Calculated properties

compound  symmetry  case  theory  remark  electronic density of states near the Fermi level (within about 0.4 eV) [states/eV per atom]
NbSi2C3  P3m1, #156  -  PBE  doubtful  0.366
ε-Ti2N  P42/mnm  neutral O interstitial, 24-atom cell  PBE+U  -  0.443
Na4RuPtSb4 (sodium ruthenium platinum antimonide)  P-1, #2  neutral vacancy on the Sb sublattice (V(Sb)), 30 atoms/cell  PBE  -  0.512
ZrSb  P213  (001) surface, 8.4 Å film  r²SCAN  -  0.538